r2SCAN gives ordered Ta3W0.5Mo0.5 (100) in I4/mmm (4.6 Å film) a workfunction of 4.66 eV.
r2SCAN+D3(BJ) gives a sheet of NbSn2S6 in P-31m (3 layers) (remark: doubtful: the cells may differ in a second way, such as a distortion that only some of them made, so their differences needn't come from the stated change) a workfunction of 6.06 eV.
r2SCAN predicts that Ni3Rh4Ge (100) in I4/mmm (5.7 Å film) (remark: doubtful) has a workfunction of 4.89 eV.
LDA predicts that Tl2Ag2USe4 (010) in C2/m (4.2 Å film) has a workfunction of 4.81 eV.
PBEsol gives a thin (11-20)-oriented layer of PtGdP (about 10 Å thick, with Y for the outermost Gd) a workfunction of 4.14 eV.
HSE06 predicts that Al5Se8 (001) in F-43m (10.4 Å film) has a workfunction of 5.91 eV.
PBEsol gives Ru6ZrHf5 (010) in Cmmm (20.5 Å film) a workfunction of 4.38 eV.
PBEsol predicts that BiRhCa (100) in Pnma (14.6 Å film) has a workfunction of 4.04 eV.